Calculated properties

As measured, CdSiAs2 (I-42d) has a band gap of 1.55 eV (chalcopyrite, 298 K, direct). Calculations on chalcopyrite CdSiAs2 in I-42d with DFT-HSE06 yield a computed minimum direct energy gap of 1.51 eV.

With r2SCAN+rVV10, we obtain for the (110) surface of Hf2CoIn in Fm-3m a work function of 4.4 eV.

With r2SCAN+rVV10, we obtain for Sc5Te2 in Cmcm a bulk elastic modulus of 72 GPa.

With DFT-r2SCAN, we obtain for FeNb4Se8 in P6_3/mmc an average volume per atom of 21 Å3/atom.

Calculations on Zr4FeN2 in Cmcm with DFT-r2SCAN yield a bulk elastic modulus of 174 GPa.

With DFT-r2SCAN, we obtain for Zr2TcFe3 in P6_3/mmc an average volume per atom of 15 Å3/atom.

With DFT-HSE06, we obtain for Ba4Zr3O10 in I4/mmm a computed minimum direct energy gap of 4.90 eV, a computed E_gap with SO coupling of 4.71 eV, a calculated density of 6.16 g cm⁻³ and a ΔE vs. competing phases of 0 meV/atom.

Calculations on Hf6Cu7Zn16 in Fm-3m with DFT-r2SCAN yield a heat of formation of -0.2 eV per atom.

Calculations on Li5AlSi2O8 in Pc with r2SCAN+rVV10 yield a calculated density of 2.65 g cm⁻³, a ΔE vs. competing phases of 12 meV/atom and a crystal binding energy relative to isolated atoms of 5.58 eV per atom.

With r2SCAN+U, we obtain for La4MgMo2O12 in P-1 a maximum local moment m_max of 0.50 Bohr magnetons, a μ_0M_s of 0.00 T and an E(lowest non-FM order) − E(FM) of -2 meV per magnetic atom.

Calculations on G-La2Si2O7 with DFT-r2SCAN (remark: without LO-TO splitting) yield a highest Γ-point phonon frequency of 1090 cm^-1.

Calculations on the CaPd4Si2 (111) surface in P4_2/mnm with DFT-r2SCAN yield a γ_surf of 1.4 J m⁻².